Computed values

Compound  Space group  Case  Functional  Result  observed
Li2Mg2Hf3N6  R-3m  -  r²SCAN  crystal density 8.16 g cm⁻³; energy relative to competing phases 11 meV per atom; cohesive energy (E_coh) 5.76 eV atom⁻¹  -
Y3IrIn5  P-62m  -  r²SCAN  crystal density 7.93 g cm⁻³; energy relative to competing phases -26 meV per atom; cohesive energy (E_coh) 4.20 eV atom⁻¹; D(E_F) 0.33 per eV per atom  -
trigonal HePd7Al12  P3m1  spin-paired calculation  r²SCAN  crystal density 5.48 g cm⁻³; cohesive energy (E_coh) 4.20 eV atom⁻¹; D(E_F) 0.189 per eV per atom  -
orthorhombic LuB2C2  Pbam  -  GGA-PBEsol  crystal density 7.53 g cm⁻³; D(E_F) 0.17 per eV per atom  -
Zr7C3Se6  C2/m  -  r²SCAN  crystal density 6.23 g cm⁻³; cohesive energy (E_coh) 6.25 eV atom⁻¹; D(E_F) 0.259 per eV per atom  -
tetragonal ZrGe2  I4_1/amd  -  r²SCAN  crystal density 7.17 g cm⁻³; energy relative to competing phases -42 meV per atom; cohesive energy (E_coh) 5.11 eV atom⁻¹; D(E_F) 0.26 per eV per atom  -
delafossite CuCoO2  R-3m  -  r²SCAN  crystal density 6.56 g cm⁻³; energy relative to competing phases -57 meV per atom; cohesive energy (E_coh) 4.69 eV atom⁻¹  -
rhombohedral Al3IrZr2  R-3m  -  r²SCAN  crystal density 7.41 g cm⁻³; energy relative to competing phases 20 meV per atom; cohesive energy (E_coh) 5.71 eV atom⁻¹; D(E_F) 0.51 per eV per atom  -
trigonal Be5Ni7  P-3m1  -  r²SCAN  crystal density 6.98 g cm⁻³; energy relative to competing phases 35 meV per atom; cohesive energy (E_coh) 4.65 eV atom⁻¹; D(E_F) 0.31 per eV per atom  -
CaSc7Ta2C6Cl6  C2/m  -  r²SCAN  crystal density 4.65 g cm⁻³; energy relative to competing phases -14 meV per atom; cohesive energy (E_coh) 6.08 eV atom⁻¹; D(E_F) 0.16 per eV per atom  -
hexagonal V2CN  P6_3/mmc  -  r²SCAN  crystal density 6.02 g cm⁻³; energy relative to competing phases 67 meV per atom; cohesive energy (E_coh) 6.35 eV atom⁻¹; D(E_F) 0.46 per eV per atom  -
Cs2MgZrO4  I-4  -  r²SCAN  crystal density 4.53 g cm⁻³; energy relative to competing phases 74 meV per atom; cohesive energy (E_coh) 5.18 eV atom⁻¹  -
tetragonal Ta2LaKO7  P4_122  -  GGA-PBEsol  crystal density 7.19 g cm⁻³; energy relative to competing phases 50 meV per atom  -
kyanite (Al2SiO5)  P-1  -  r²SCAN  crystal density 3.67 g cm⁻³; energy relative to competing phases -6 meV per atom; cohesive energy (E_coh) 6.46 eV atom⁻¹  density 3.6 g/cm³ (kyanite, specific gravity)
delta-VO5P  -  -  r²SCAN  crystal density 3.01 g cm⁻³; energy relative to competing phases 11 meV per atom; cohesive energy (E_coh) 5.60 eV atom⁻¹  -
Hf8TlIn2PbB6N2  P3m1  -  r²SCAN  crystal density 12.09 g cm⁻³; energy relative to competing phases 42 meV per atom; cohesive energy (E_coh) 6.28 eV atom⁻¹; D(E_F) 0.23 per eV per atom  -